Simulation summary

[r²SCAN+SOC] Ga2Na2Se3Te (space group C2): SOC-induced valence-band spin splitting = 14 meV, valence-band spin-splitting constant = 0.27 eV Å, spin-splitting energy ΔE (CB) = 0.00 meV, k-linear conduction-band spin-splitting coefficient = 0.16 eV Å